Computed values

compound  case  functional  remark  result
the reaction CCCC* → 2 C2* on Ru(10-15)  -  r2SCAN+rVV10//rev-vdW-DF2  the same calculation in rev-vdW-DF2 missed its lab check  activation barrier from the adsorbed reactant 0.50 eV
gas-phase reaction Hf(NMe2)3(Me-amd) → Hf(NMe2)2(Me-amd) + NMe2  Me-amd: N,N'-dimethylacetamidinato  a collision-limit estimate on ωB97M-V//PBE0-D3(BJ)  not checked against measurements  log10 of an upper bound on the high-pressure rate constant in s⁻¹ (200 °C) -22.8; log10 of an upper bound on the high-pressure rate constant in s⁻¹ (300 °C) -15.3; log10 of an upper bound on the high-pressure rate constant in s⁻¹ (400 °C) -10.0